Calculated properties

## NiGe2 (space group Fm-3m)
DFT (r2SCAN) results
V/N: 15.3 Å³/atom

## Nb$_2$MoWPt$_2$Al$_{10}$ (space group Fmm2), at 7.5 GPa
DFT (r2SCAN) results
lattice parameter a: 7.314 Å
b-axis length: 7.460 Å
unit cell dimension c: 17.16 Å
volumetric mass density: 7.984 g/cc
mean nearest-neighbour (NN) spacing: 2.618 Å
min. W–1NN distance: 2.624 Å